Simulation summary

non-crystalline In-Ga oxide of metal composition In:Ga = 3:1, O atom (of those within 4 Å) whose 1s level changes most at an O vacancy (charge 0) by r2SCAN with a full core hole (remark: such values missed their lab check; a learned potential made the glass; some sites may ionize in a larger cell; some sites aren't minima in HSE06; some sites include a lasting rearrangement of the glass) => shift of the centroid of the O K-edge absorption (relative to the same atom without the defect, mean over 14 sites) 0.00 eV, shift of the centroid of the O K-edge absorption (relative to the same atom without the defect, lowest of 14 sites) -0.33 eV, shift of the centroid of the O K-edge absorption (relative to the same atom without the defect, highest of 14 sites) 0.34 eV, scatter (1σ) of the shift of the centroid of the O K-edge absorption (over 14 sites) 0.18 eV, shift of the centroid of the O K-edge absorption (relative to the same atom without the defect, mean over the 5 sites where it's bonded to 2 In and 1 Ga) 0.06 eV, shift of the centroid of the O K-edge absorption (relative to the same atom without the defect, mean over the 4 sites where it's bonded to 3 In) 0.01 eV
bare Ru(0001), surface Ru atom (bonded to 9 Ru, and to N of the adsorbate; 0.1 Å above the adsorbate-free surface's top heavy atom; one of 2 alike) beside reacted SiH(NMe2)3 (split into C6H18N3Si (on Ru) and H (on Ru)), coverage 0.99 per nm² by r2SCAN ΔSCF on r2SCAN+rVV10 geometries (remark: its lab check passed, but had no case like this; other products may be lower) => core-level Ru 3d5/2 binding energy (from the Fermi level, calibrated to one measured line) 279.84 eV, core-level Ru 3d5/2 binding-energy shift (relative to the substrate's own line) -0.15 eV, initial-state part of the Ru 3d5/2 shift (relative to the substrate's own line) -0.13 eV, final-state (screening) part of the Ru 3d5/2 shift (relative to the substrate's own line) -0.02 eV
MgO, boron interstitial (Bᵢ), defects of charge +3 at 1 × 10²⁰ cm⁻³, no scattering by free electrons or holes by r2SCAN + T-matrix and Boltzmann transport (remark: this method missed its lab check on dopants that give free carriers; the defect's scattering is probably a little low) => lattice thermal conductivity at 300 K (with only the defect's force-constant change, as if it had no mass) 35.8 W/(m K)
non-crystalline In-Zn oxide of metal composition In:Zn = 1:3, O atom (bonded to 1 In and 3 Zn at 1.95 to 2.14 Å), defect-free, melt-quenched sample 2 by r2SCAN with semicore states (remark: such values missed their lab check; a learned potential made the glass; the sign means little, as η is near 1) => quadrupole coupling C_Q of ¹⁷O -2.00 MHz
splitting of adsorbed SiCl₂I into adsorbed SiCl₂ and one iodine adatom on the silicon-terminated (210) face of TiSi (axis lengths b < c < a) by RPBE//rev-vdW-DF2 (remark: the top lies below the separated reactants or products) => activation barrier from the adsorbed reactant 0.05 eV
exchange reaction NbF₅(g) + AlCl₃(g) → NbClF₄(g) + AlCl₂F(g) by PW6B95-D3(BJ)//ωB97X-D3(BJ) (remark: not checked against measurements) => reaction enthalpy at 298 K 2.0 kJ/mol
Al₃Cu₂ in P3̄m1, off-center N_Cu by GGA-PBEsol (remark: not checked against measurements) => formation energy relative to that of N's most stable site (extreme Cu-rich limit, where a native defect costs no energy) 0.00 eV, formation energy relative to that of N's most stable site (extreme Al-rich limit, where a native defect costs no energy) 0.00 eV, formation energy relative to that of N's most stable site (chemical potentials midway between their two extremes) 0.00 eV
Σ3 (112)[11̄0] symmetric tilt CSL boundary in CsCl-type NiAl with Al substituted by Mn, most stable solute configuration, Γ = 1/0.80 atoms/nm² by r²SCAN => shortest Mn-Ni distance from the solute 2.49 Å, shortest Mn-Al distance from the solute 2.54 Å, Bader charge of the Mn solute 0.43 e, Hirshfeld magnetic moment of the Mn solute 3.65 μB, Voronoi volume of the Mn solute 12.4 Å³
CH₃N(CH₃)CH₂CHN(CH₃)CH₃_ads on nickel (111) by rev-vdW-DF2 => shortest bond from adsorbate N to surface Ni 2.03 Å, shortest bond from adsorbate C to surface Ni 1.97 Å, longest C-N bond length within the adsorbate 1.50 Å, C-C bond length within the adsorbate 1.52 Å
polar orthorhombic (Pca21) HfO2 with Sc on 6.25% of the cation sites and compensating vacancies on 1.56% of the O sites, (111) film at 0% biaxial strain, one quasi-random Hf30Sc2O63 cell, single domain, axis 1 the long one and 3 along the polarization as counted from fluorite by GGA-PBEsol (remark: not checked against measurements) => piezoelectric constant d33,f of a clamped film (along its normal) -1.29 pm/V
[Pt(OH)₄(H₂O)₂](aq), geometry: octahedral, multiplicity: 1 by ωB97M-V/SMD//B3LYP-D4 with 12 explicit outer waters => mean total intrinsic atomic orbital charge on the outer waters -0.12 e
amorphous InGaZnO4 of low density (5.53 g/cm³), In atom (bonded to 5 O; 3.73 Å from the defect) at interstitial H (charge -1; as H on metal; nearest metals Zn at 1.6 Å, In at 2.0 Å, Zn at 3.2 Å, Zn at 3.3 Å and In at 3.7 Å) by HSE06 on r2SCAN geometries (remark: such values missed their lab check, which had only other elements; a learned potential made the glass; usually not the lowest form at this charge) => quadrupole coupling C_Q of ¹¹⁵In 176 MHz
the aqueous cleavage of the Ge-O bond of Ge(OH)3-OSiH3 (a cluster model of SiGe's oxide) by F⁻, 3 further explicit waters, etchant at 1 mol/L, associative path by r2SCAN-D4/SMD//B3LYP-D4 (remark: this method missed its lab check) => Gibbs energy barrier at 25 °C (largest rise from the reactants or any minimum reached first) 42.9 kJ/mol, log10 of the Eyring rate per bond in s⁻¹ (25 °C, 1 mol/L of etchant) 5.3
gaseous ZrClBr, name: bromochlorozirconium by B2GP-PLYP-D3(BJ)//ωB97X-D3(BJ) (remark: the singlet is spin-contaminated, so the true gap is probably about twice this) => electronic energy of the singlet relative to the triplet 0.15 eV
the gas-phase ligand exchange BCl3 + SiH3N(CH3)2 → BCl2N(CH3)2 + SiH3Cl by transition-state theory with Eckart tunneling on ωB97M-V//ωB97X-D3(BJ) (remark: not checked against measurements; overstated, as the saddle lies below the reactants) => log10 of the rate constant in cm³ molecule⁻¹ s⁻¹ (100 °C, high-pressure limit) -12.5, log10 of the rate constant in cm³ molecule⁻¹ s⁻¹ (200 °C, high-pressure limit) -13.1, log10 of the rate constant in cm³ molecule⁻¹ s⁻¹ (300 °C, high-pressure limit) -13.5, log10 of the rate constant in cm³ molecule⁻¹ s⁻¹ (400 °C, high-pressure limit) -13.8
OH-terminated amorphous SiO₂ (4.1 OH nm⁻²), tetrakis(ethylmethylamido)hafnium adsorbed on a full inhibitor layer of acetic acid (bound by AcOH + OH* → C2H3O2* + H2O; 3.4 per nm²), less one molecule per cell,, A = 1.45 nm² per cell by transition-state theory on optB88-vdW//r2SCAN+rVV10 (remark: not checked against measurements; one patch of a glass that a learned potential made; the slab has a lower form; with estimated vibrations) => log10 of the rate constant of molecular desorption in s⁻¹ (150 °C) 11.7
gas-phase dissociation W(CO)5(CNMe) → W(CO)5 + CNMe, CNMe: methyl isocyanide by ωB97M-V//ωB97X-D3(BJ) (remark: not checked against measurements) => bond dissociation energy at 0 K 2.11 eV
added Mg atom in a-LaAlO₃, charge state q = 0, lowest-energy site per supercell, averaged over supercells by r2SCAN+rVV10 on r2SCAN geometries (remark: not checked against measurements; a learned potential made the glass; charge or spin leaves the guest in some cells) => solution energy (against bulk Mg) 0.55 eV, solution energy (against a free Mg atom) -1.26 eV
amorphous-phase Ga₂O₃, Ga atom (neighbours O at 1.84, 1.85, 1.89 and 1.91 Å; nearest metal Ga at 3.01 Å; 4.41 Å from the defect) at an O vacancy holding one H (charge 0; as H on metal; the missing O was bonded to 3 Ga; nearest metals Ga at 1.8 Å, Ga at 1.8 Å, Ga at 2.5 Å, Ga at 3.1 Å and Ga at 3.4 Å) by HSE06 on r2SCAN geometries (remark: not checked against measurements; a learned potential made the glass; this method's Ga and In couplings were 30 to 70% too small in two measured radicals; the isotropic part lacks core polarization; this form is never the stable one in HSE06) => isotropic ⁶⁹Ga hyperfine coupling 87.0 MHz, principal ⁶⁹Ga hyperfine value (smallest in size) 83.0 MHz, principal ⁶⁹Ga hyperfine value (middle in size) 84.0 MHz, principal ⁶⁹Ga hyperfine value (largest in size) 95.0 MHz
SiHF adspecies on the Si termination of TaSi₂(101̄2) by RPBE//rev-vdW-DF2 (remark: the same calculation in rev-vdW-DF2 missed its lab check; the surface itself rearranges) => formation energy (against HF(g), SiH4(g) and H2(g)) -1.32 eV
OH-terminated amorphous HfO₂ (6.7 OH nm⁻²), reaction C3H9OSi* + H* → C3H10OSi at a full inhibitor layer of (dimethylamino)trimethylsilane (bound by SiMe3(NMe2) + H* → SiC3H9* + C2H7N; 2.5 per nm²), A = 1.19 nm² per cell by transition-state theory on ωB97M-V//r2SCAN+rVV10 (remark: r2SCAN+rVV10 missed its lab check on layers' densities and losses; one patch of a glass that a learned potential made) => Arrhenius activation energy of the forward reaction (250 °C) 0.78 eV, log10 of the rate constant of the forward reaction in s⁻¹ (250 °C) 4.9, log10 of the reverse rate constant in s⁻¹ (250 °C) 12.9, Arrhenius activation energy of desorption of the gaseous product (250 °C) 1.45 eV, log10 of the rate constant of desorption of the gaseous product in s⁻¹ (250 °C) 4.4
rutile SnO2 in P42/mnm, interstitial Fe, with the pure elements as reservoirs by r2SCAN with HSE06 band edges (remark: a lower state may be missing; an unsure finite-size correction; not checked against measurements) => formation energy with Fermi level in mid gap -0.66 eV, most stable charge with Fermi level in mid gap 3 e
Rh in Fm3̄m, substitutional copper (CuRh) by r²SCAN => Bader charge of Cu 0.23 e, magnetic moment of Cu 0.0 μB, relaxation volume -1.5 Å³, shortest Cu-Rh distance 2.68 Å
O_i defect in amorphous In-Zn oxide, cation ratio In:Zn = 2:1, at a site where it rests at charge 0 as a peroxide ion, with O bonded to In at 2.21 Å, In at 2.27 Å, In at 2.27 Å, and O bonded to In at 2.09 Å, In at 2.36 Å, In at 2.64 Å by r²SCAN (remark: a learned potential made the glass; not checked against measurements, and a related check on crystals missed; a single hole may be bound too weakly; one site in one model) => transition level below conduction band (0/-1) 0.56 eV, transition level below conduction band (-1/-2) 0.76 eV, transition level above valence band (0/-1) 0.39 eV, transition level above valence band (-1/-2) 0.18 eV
tetragonal (P42/nmc) ZrO₂:Yb with Yb at a cation-site fraction of 18.8% and compensating V_O at an O-site fraction of 4.69%, fully relaxed, single Zr₂₆Yb₆O₆₁ SQS by r2SCAN+rVV10 (remark: not checked against measurements; nearer to cubic than to tetragonal) => mean optical permittivity 4.87
gas-phase reaction InH2(NH2) → InH2 + NH2 by ωB97M-V//PBE0-D3(BJ) (remark: not checked against measurements) => bond dissociation enthalpy at 298 K 326.9 kJ/mol, Gibbs energy of reaction at 298 K and 1 bar 283 kJ/mol, Gibbs energy of reaction at 500 K and 1 bar 253 kJ/mol, Gibbs energy of reaction at 700 K and 1 bar 225 kJ/mol
the gas-phase silylation RuOF4 + Si2H6 → RuO(SiH3)F3 + SiH3F by ωB97X-D3(BJ) (remark: a species has a lower, rearranged form) => Ru-Si distance (new bond in the first product) 2.41 Å, Ru-Si Mayer bond order (new bond in the first product) 0.81, Hirshfeld charge on the Ru in the first product 0.77 e
[MoF₄(H₂O)₂](aq), geometry: octahedral, multiplicity: 3 by B3LYP-D4/C-PCM with no outer waters (remark: a structure keeps a stray imaginary mode) => bond length from Mo to F 1.928 Å, bond length from Mo to water 2.147 Å
bilayer of α-In2Se3-type Ga2S3 (fourfold side up) on α-In2Se3-type Ga2S3 (fourfold side down) in AbBcA BcAaB stacking, stacking written from the bottom layer up, anion sites capitalized by rev-vdW-DF2 (remark: not checked against measurements; sensitive to the choice of valence shells) => interlayer spacing between the facing atomic planes 3.023 Å
4H-SiC(0001), with one H on each top Si atom, reaction Si-H* + MoOCl4 → Si-Cl* + MoHOCl3, 0.98 nm² cell by rev-vdW-DF2//r2SCAN+rVV10 (remark: r2SCAN+rVV10 missed its lab check on barriers; on the hexagonally stacked one of this polytype's two terraces) => transition-state energy (relative to the separated reactants) 1.42 eV
gas-phase dissociative ionization e⁻ + AlCl2(NHMe) → AlCl2⁺ + NHMe + 2 e⁻ by B2GP-PLYP-D3(BJ)//ωB97X-D3(BJ) (remark: not checked against measurements) => thermochemical threshold energy at 0 K 12.07 eV
amorphous oxide with a metal composition of In:Ga:Zn = 1:3:2, O atom (neighbours Ga at 1.88 Å (which has 3 O), Ga at 2.01 Å (4 O), Zn at 2.07 Å (5 O), In at 2.30 Å (5 O); 2.92 Å from the defect) at an O vacancy (charge +1; the missing O was bonded to 2 Ga and 1 Zn; nearest metals Ga at 1.7 Å, Ga at 1.8 Å, Zn at 2.0 Å, Ga at 2.7 Å and Zn at 3.4 Å) by r²SCAN (remark: not checked against measurements; a learned potential made the glass; this form is never the stable one in HSE06) => isotropic ¹⁷O hyperfine coupling -47.7 MHz, principal ¹⁷O hyperfine value (smallest in size) -36.1 MHz, principal ¹⁷O hyperfine value (middle in size) -36.2 MHz, principal ¹⁷O hyperfine value (largest in size) -70.9 MHz